crystal & case & theory & remark & average ECN of Gd & average Gd bond length [Å] & average Bader charge on the gadolinium atoms [e] & Gd–Gd nearest-neighbour separation [Å] & minimum distance between Gd and the oxygen vacancy [Å] & mean Δ(bond vector) far from dopants [Å] \\
\hline
unsupported 6-cation-layer (100) slab cleaved from ferroelectric o-Hf$_{0.5}$Zr$_{0.5}$O$_{2}$ (Pca21) & polar axis c, Hf and Zr in alternate planes, 1×2 cell, bare, doped with 2 Gd for Hf and 1 O vacancy per 51 Å² cell, dopants in the outermost cation layer at the face with the lower vacuum level before doping & r2SCAN+rVV10 & not checked against measurements; the doped film is only metastable & 4.65 & 2.232 & 2.08 & 3.80 & 2.39 & 0.02 \\